Cd3HgS3Se [Amm2] by PET-OMat-S (machine-learned potential) -> lowest optical phonon at the zone centre (negative if imaginary) 27.43 cm⁻¹
Cu4AgAl5 [P4/mmm] by PET-OMat-S (machine-learned potential) -> lowest optical phonon at the zone centre (negative if imaginary) 35.35 cm⁻¹
In3Ga2AlP6 [Pm] by PET-OMat-S (machine-learned potential) -> lowest optical phonon at the zone centre (negative if imaginary) 54.37 cm⁻¹
Nb3Ru4Ag [#139] by DFT-PBEsol -> lowest optical phonon at the zone centre (negative if imaginary) 87.65 cm⁻¹
HgMoO4 (mercury(II) molybdate) [#13] by PET-OMat-S (machine-learned potential) -> lowest optical phonon at the zone centre (negative if imaginary) 55.48 cm⁻¹
ZrTiNi2Si2 [#115] by SevenNet-l3i5 (machine-learned potential) -> lowest optical phonon at the zone centre (negative if imaginary) 124.6 cm⁻¹
NaYSSe [#160] by SevenNet-l3i5 (machine-learned potential) -> lowest optical phonon at the zone centre (negative if imaginary) 103.8 cm⁻¹
Na2Se5 [#12] by PET-MAD-S 1.6 (machine-learned potential) -> lowest optical phonon at the zone centre (negative if imaginary) -32.86 cm⁻¹
TaWZr2C4 [R-3m] by PET-MAD-S 1.6 (machine-learned potential) -> lowest optical phonon at the zone centre (negative if imaginary) 79.08 cm⁻¹
CaMg6La [#187] by DFT (r2SCAN) -> lowest optical phonon at the zone centre (negative if imaginary) 52.86 cm⁻¹
LaZn2GeP [#63] by MACE-MPA-0 (machine-learned potential) -> lowest optical phonon at the zone centre (negative if imaginary) 21.78 cm⁻¹
Pt3Ni4 [#146] by EAM (force field) -> lowest optical phonon at the zone centre (negative if imaginary) 87.36 cm⁻¹